- KBaMnBr5 [C2/c]: r2SCAN+U+rVV10 energy above hull 119 meV/atom, density 3.37 g/cm³